Computed values

According to DFT-PBE, BaCaSb in I4/mmm has a formation energy of -1.0 eV atom⁻¹.